Simulation summary

1. BiCs4O5P (space group Cm, no. 8): r2SCAN meta-GGA average nearest-neighbor distance at the 3-coordinate P site 1.597 Å
2. PS (space group C2/m, no. 12): rVV10 average nearest-neighbor distance at the 3-coordinate P site 2.218 Å